When the recoil ejection of HfCl from the surface of hydroxylated monoclinic HfO2(001), with 7.6 bridging OH per nm², then modified (OH replaced by Cl: 5.7 per nm²) (kick away from the surface along its normal, on HfCl as a whole incl. bridging ligands, 4 Hf-O, 1 Hf-Cl and 1 Cl-Hf anchoring bonds, Hf 2.52 Å below the topmost atom, 1.06 nm² cell, 0 K) is calculated with r²SCAN molecular dynamics (remark: not checked against measurements; may be off, as the trajectory didn't conserve energy well; it passes close to another atom; the threshold for a recoil of one of its atoms alone could be quite different), the recoil energy threshold for removal of Hf as HfCl₂O is 13.4 eV. When Ir(hfac)(CO)₂* → Ir(hfac)(CO)* + CO* on Ir(211) with 2.2 B atoms nm⁻² preadsorbed (1.82 nm² cell, hfac: hexafluoroacetylacetonate) is calculated with rev-vdW-DF2, the breaking Ir-C bond distance at the TS is 2.55 Å, the imaginary frequency of the transition state (magnitude, rigid slab) is 77 cm⁻¹, the Bader charge on the adsorbate in the transition state (net) is -0.34 e and the E_ZPE(TS) − E_ZPE(IS) is -0.01 eV. We ran RPBE on r²SCAN geometries on Li migration by the vacancy mechanism in Ni2Al3 (space group P-3m1) (on Ni's site, paired with a vacancy of Ni) (remark: not checked against measurements; the whole cell distorts, so it may depend on the cell's size; activation energies built on it missed their lab check) and found that its 3D migration barrier is 2.31 eV and its peak energy of the highest impurity–vacancy exchange step, measured from the most strongly bound impurity–vacancy pair is 1.31 eV. When a single hydrogen atom substituted into the platinum lattice 2.3 Å beneath the (111) face (H sitting off-center within the vacancy, E_f of the vacancy included) is calculated with BEEF-vdW on rescaled rev-vdW-DF2 geometries (remark: the same calculation in rev-vdW-DF2 missed its lab check on pure metals), the substitution energy of H for Pt, H from gaseous ½ H₂, Pt returned to solid Pt is 0.52 eV and the segregation energy ΔE_seg referenced to a like site 4.6 Å beneath the surface (negative values favour this site) is -0.25 eV. When Al on Y's site next to interstitial O in cubic Y2O3 (space group Ia-3) (in its lowest form at each charge) is calculated with DD-r²SCAN (remark: not checked against measurements), the (−2/0) defect level above the top of the valence band is 3.05 eV, the shift per unit pressure of the (0/-2) defect level measured from the valence band edge, ET − EV is 43 meV/GPa and the pressure coefficient of EC − ε(0/-2) is -14 meV/GPa. We ran r2SCAN on Pd interstitial at the Lomer dislocation in cubic germanium (space group Fd3̄m) (Burgers vector 1/2⟨110⟩, line along ⟨110⟩, glide plane (001), core structure: 5/7 ring, one defect per 16.1 Å of line) (remark: the crystal between the cell's cores is strongly sheared) and found that its nearest-neighbor distance of Pd in bulk, q = 0 is 2.47 Å, its Löwdin partial charge of Pd in the bulk for the 0 charge state is 0.37 e and its relaxation volume in the bulk, charge state 0 is 15.0 Å3. When the short-circuited Ru(0001)/Pca2_1-ZrO₂(111)/Ru(0001) heterostructure (6 cation planes thick, hcp Ru strained to fit the film, abrupt single-domain model, polarization counted from cubic fluorite, with 1/2 O removed and 1/2 F added for each outermost cation at its top interface, polarized away from the top interface, at the interface that the polarization points away from) is calculated with r²SCAN+rVV10 (remark: not checked against measurements), the distance between the film's outermost cation plane and the first electrode plane is 2.93 Å, the Δz_buckling (first electrode layer) is 0.17 Å, the areal charge density σ of the nearer electrode half from Bader analysis is -0.28 e/nm², the average Bader charge per F atom in the film's outermost F layer is -0.80 e, the average Bader charge per O atom in the film's outermost O layer is -1.27 e and the largest outward offset of the film's F from its terminal cation layer is 0.97 Å. When the complex formed by F in an interstitial position and a F atom occupying a C lattice site (Fᵢ–F_C) in 4H-silicon carbide (at the k site of C, total magnetic moment 1 μ_B for q = +1 and 0 μ_B for q = 0) is calculated with HSE06 (remark: such values missed their lab check), the photoluminescence linewidth at 0 K for recombination of a valence-band hole with the defect in charge state 0 is 0.28 eV. We ran PBEsol on HSE06 geometries on the complex formed by an Y atom occupying a Zr lattice site and an Y atom occupying a Hf lattice site (Y_Zr–Y_Hf) in ordered Hf₀.₅Zr₀.₅O₂ (space group Pc) (polar orthorhombic phase, Hf and Zr in alternate (001) planes, charge -1, spin 1/2, about C1 symmetry, nucleus: Y with 8 O at 2.15 to 2.98 Å, part of the defect, 2.38 Å from the atom with the most spin) (remark: this charge is never the stable one; the isotropic part lacks core polarization) and found that its isotropic HFCC of ⁸⁹Y is 0.77 MHz and its ⁸⁹Y uniaxial hyperfine constant (A∥ − a_iso)/2 is -0.59 MHz. We ran rev-vdW-DF2 on H transfer from adsorbed Si₂H₆ to the surface, leaving adsorbed SiH₃SiH₂, on Si-terminated C54-TiSi₂(111) already bearing 10.3 CH₃ per square nanometer (supercell area of 1.36 nm²) (remark: this method missed its lab check on clean surfaces' barriers; the layer has a lower arrangement that the search missed; the surface itself rearranges; counts from the reactant's rearranged layer; may include a further rebuilding of the surface; the barrier may be too low, as DFT didn't follow the whole path) and found that its transition-state energy referenced to the vapour-phase reactant is 2.04 eV. When an H atom (of a hydroxyl; nearest O at 0.973 and 2.01 Å; its O has Ga at 1.87 Å (which has 4 O), In at 2.24 Å (6 O), Zn at 2.49 Å (4 O)) at interstitial H (charge +1; as a hydroxyl; nearest metals Ga at 2.3 Å, Ga at 2.6 Å, In at 2.7 Å, Zn at 3.0 Å and Ga at 3.2 Å) in amorphous In-Ga-Zn-O (In:Ga:Zn = 1:4:1) is calculated with LAK on r²SCAN geometries (remark: such values missed their lab check, which had only other elements; a learned potential made the glass), the ²H C_Q is 0.270 MHz and the quadrupolar asymmetry is 0.08. We ran DD-r²SCAN on a K atom occupying a Ga lattice site (K_Ga) in β-gallium oxide (Ga site type: 6 × O at mean 2.00 Å, spin polarization 0 μB at q = 0 and 1 μB at q = -1) (remark: one charge is never the lowest (negative U)) and found that its configuration coordinate displacement ΔQ for the 0/-1 transition is 5.34 amu^½ Å and its largest atomic displacement between the 0 and -1 charge states is 0.63 Å. We ran HSE06+rVV10 on r²SCAN+rVV10 geometries on one Cd atom on free-standing pristine monolayer 1T-HfS2 (remark: the same calculation in r2SCAN+rVV10 missed its lab check) and found that its binding strength at the deepest site, measured from the isolated atom (positive if bound) is 0.22 eV. When MoCl₄ adsorbed on Mo(110) already carrying 10.7 NH adsorbates per square nanometre (supercell area of 1.12 nm²) is calculated with rev-vdW-DF2 (remark: this method missed its lab check on clean surfaces; an adsorbed state may be short-lived; it may split as it lands), the ΔE_ads relative to the clean surface (positive = weaker adsorption) is 2.62 eV. We ran r²SCAN+rVV10//rev-vdW-DF2 on SiCl(ads) + H(ads) → HCl(ads) + Si(ads) on Co/Si-terminated CoSi₂(110) (remark: not checked against measurements) and found that its energy of reaction with all species adsorbed separately is 1.78 eV. When a Fe atom occupying a Hf lattice site (Fe_Hf) in tetragonal hafnium silicate (space group I4₁/amd) (spin-polarized, total moment 7 μB at charge state +1 and 6 μB at charge state 0, not the lowest-energy structure but a metastable one at charge state 0) is calculated with HISS, the configuration coordinate displacement ΔQ for the +1/0 transition is 3.44 amu^½ Å and the largest atomic displacement between the +1 and 0 charge states is 0.28 Å. When gaseous BCl3(OMe2) (name: trichloro(dimethyl ether)boron) is calculated with binary-encounter-Bethe (BEB) theory on G0W0 levels//ωB97X-D3(BJ) (remark: not checked against measurements), the total electron-impact ionization cross section at 12 eV is 0.474 Å², the total electron-impact ionization cross section at 15 eV is 2.71 Å², the total electron-impact ionization cross section at 20 eV is 7.15 Å², the total electron-impact ionization cross section at 30 eV is 13.6 Å², the total electron-impact ionization cross section at 50 eV is 18.9 Å² and the total electron-impact ionization cross section at 70 eV is 19.9 Å². We ran PW6B95-D3(BJ)//ωB97X-D3(BJ) on the reactant complex of the gas-phase protolysis Ni(tmeda)Cl2 + CH3CH(CH3)OH → Ni(CH3CH(CH3)O)(tmeda)Cl + HCl (triplet; tmeda: tetramethylethylenediamine) (remark: not checked against measurements) and found that its enthalpy change from the free reactants at 298 K is -62.6 kJ/mol. When the aqueous cleavage of the Si-O bond of Si(OH)2-O in the ring Si(OH)2O(SiH2O)3 (a cluster model of SiO2) by HF with HCl (3 extra explicit H2O, [preassociated etchant] = 1 M, associative mechanism) is calculated with ωB97M-V/SMD//B3LYP-D4 (remark: this method missed its lab check), the E_elec(RC) rel. to isolated reactants is -51.9 kJ/mol, the E_elec rel. to isolated reactants (TS1, Si-F formation, 3 × H transfer) is -18.1 kJ/mol, the electronic energy of the first intermediate (adduct) relative to the separated reactants is -68.7 kJ/mol, the electronic energy of TS2 (H transfer) relative to the separated reactants is -16.7 kJ/mol, the electronic energy of the second reaction intermediate (adduct) measured from the reactants at infinite separation is -21.5 kJ/mol and the electronic energy of the third transition state (hydrogen transfer) with respect to the separated reactants is -20.7 kJ/mol. When HF/H₃O⁺-mediated cleavage of the Ge–N bond in aqueous solution (oxidised germanium nitride surface modelled as a GeF₃-NHGe(OH)₃ cluster) (3 extra explicit H2O, [preassociated etchant] = 1 M, associative mechanism) is calculated with ωB97M-V/SMD//B3LYP-D4 (remark: this method missed its lab check; rough, as its top isn't a saddle), the ΔG‡ at 25 °C (maximum rise in G from the reactants or any prior minimum) is 50.9 kJ/mol and the log10 of the Eyring rate constant per bond (s⁻¹) at 25 °C and 1 M preassociated etchant is 3.9. We ran r2SCAN on an unsaturated bond on a Ga atom bonded to three N atoms, close to the interface of SiO₂ on the polar faces of Al₀.₂₅Ga₀.₇₅N (0.6 Å into the Al0.25Ga0.75N from interface 1, the metal face, (0001), of Al0.25Ga0.75N against SiO2, total charge 0, reaction: among the atoms of Ga• + HCl, a step that breaks Ga-Cl, Ga-H, Ga-O and Cl-H and forms Al-Cl and O-H) (remark: one path at one site in one model; a more direct path may be much lower; may include a change elsewhere in the stack; not checked against measurements) and found that its transition-state energy, ETS, with the bare neutral dangling bond and HCl in the gas phase as the energy zero is -0.33 eV. When Ti-site co-substituted α-PbO₂-type TiO₂ (1 Mg + 2 Sb, 16-f.u. cell) (lowest in energy of the arrangements tried, cell shape and volume relaxed, space group C2) is calculated with r²SCAN+rVV10 (remark: not checked against measurements; the α-PbO2-type cell's phonons weren't tested), the smallest unit-cell parameter is 4.554 Å, the intermediate unit-cell length is 4.926 Å, the largest unit cell length is 5.526 Å, the unit-cell volume per formula unit (V/Z) is 31.00 Å3 and the largest deviation of an atom from its ideal position is 0.14 Å. When Ru diffusion along the Ir(111)/Ti-terminated TiN(111) coincidence interface (surface cell ratio 16:13, misorientation 13.9°, ε1 = 0.8% and ε2 = 0.8% in TiN) is calculated with PBEsol (remark: the same calculation in r2SCAN missed its lab check; an idealized interface; metastable, as the host can rebuild around the defect), the Arrhenius activation energy for diffusion along [1̄01], including any point-defect formation term is 4.40 eV and the Arrhenius activation energy for diffusion along [12̄1], including any point-defect formation term is 4.40 eV. We ran ωB97X-D3(BJ) on the reaction of SiH(CH₃)(OH)₂ with H₂O to form SiH(OH)₃ and CH₄ in the gas phase and found that its S(TS) − S(separated reactants) at 298 K and 1 bar on the singlet spin surface is -171.8 J/(mol K) and its ZPE contribution to ΔH‡ relative to the separated reactants on the singlet surface is 4.7 kJ/mol.